With HSE06, we obtain for the SrCaSn(101) surface (Pnma, no. 62) (top layer SrSn, then Sr, from the bulk band edges) an electron affinity χ of 2.45 eV.